According to MS2, γ-dimagnesium silicate has a theoretical E_gap of 5.57 eV. Experiment gives Mg2SiO4 (forsterite, Pnma) a band gap of 8.7 eV (300 K, normal-incidence specular reflectance). According to HSE06@PBE, HfGe2SiO8 (P3, No. 143) (+1.2% biaxial strain parallel to (0001)) has a theoretical E_gap of 5.31 eV.